Computed values

Lu2Zn2AsSbO2 [No. 99] | DFT (PBEsol) | bulk modulus: 81 GPa
WMoRhAg [No. 47] | hybrid DFT (HSE06) | bulk modulus: 257 GPa
SrCa2LiN [No. 123] | PET-OMAD-S (machine-learned potential) | bulk modulus: 37 GPa
CsRb2KI4 [Cmmm] | hybrid DFT (HSE06) | bulk modulus: 10 GPa
MgIn2Se2Te2 [P1] | DFT (PBEsol) | bulk modulus: 26 GPa
BaLuTe2 [No. 166] | MACE-MPA-0 (machine-learned potential) | bulk modulus: 41 GPa
MgPt2Al [I4/mmm] | DFT (PBEsol) | bulk modulus: 173 GPa
Sn4PbGeSi2 [No. 82] | DFT (PBEsol) | bulk modulus: 50 GPa
Mg2HgZnSe4 [No. 115] | BEEF-vdW | bulk modulus: 44 GPa
LaMn2Sb2 [P-3m1] | MACE-MPA-0 (machine-learned potential) | bulk modulus: 39 GPa
Y2Na2S2TeSe [No. 38] | MACE-MPA-0 (machine-learned potential) | bulk modulus: 49 GPa
TiVSi2C4 [Pm] | PET-MAD-S 1.6 (machine-learned potential) | bulk modulus: 201 GPa
LiZnSn [F-43m] | PET-OMAD-S (machine-learned potential) | bulk modulus: 42 GPa
Ti2SSe2Te [P3m1] | rVV10 | bulk modulus: 36 GPa
V2W2C3 [No. 44] | DFT (PBEsol) | bulk modulus: 315 GPa
Cd4Pt2InAl [No. 187] | hybrid DFT (HSE06) | bulk modulus: 105 GPa
Cu3Ti [No. 225] | WC | bulk modulus: 169 GPa
Ga4AsPSb2 [I-4] | PET-OMat-S (machine-learned potential) | bulk modulus: 54 GPa
RbBiCl3F [No. 8] | DFT (r2SCAN) | bulk modulus: 16 GPa
Ti4RhAu7 [No. 12] | DFT (PBEsol) | bulk modulus: 170 GPa
NaFe2IO6 [No. 146] | HISS | bulk modulus: 78 GPa
EuNi3 [R-3m] | SevenNet-0 (machine-learned potential) | bulk modulus: 93 GPa
Sc4Sb3Se [No. 221] | DFT (PBEsol) | bulk modulus: 76 GPa
TiAg5 [No. 123] | DFT (PBEsol) | bulk modulus: 122 GPa
Ca2CdTe3 [No. 164] | DFT (PBEsol) | bulk modulus: 45 GPa
ZnSiPAs [No. 9] | DFT (PBEsol) | bulk modulus: 84 GPa
Cd2Zn3S4Te [No. 160] | PET-OMAD-S (machine-learned potential) | bulk modulus: 60 GPa
Rb2CdF2Cl2 [No. 139] | DFT (PBEsol) | bulk modulus: 27 GPa
TaWSSe3 [No. 156] | rVV10 | bulk modulus: 51 GPa
YScAu2Ge2 [P3m1] | DFT (PBEsol) | bulk modulus: 109 GPa
BaGa2O4 [No. 40] | hybrid DFT (HSE06) | bulk modulus: 80 GPa
Ba3S2Se [No. 164] | DFT (PBEsol) | bulk modulus: 44 GPa